Simulation summary

crystal; space group; case; functional; H2O adsorption energy E_ads calculated within the random-phase approximation (RPA) [eV]
CdMgO2(10-14) slab; #166; sites: 1; the study of adsorption in the RPA (on RPBE's orbitals and r2SCAN+rVV10's structures); -0.60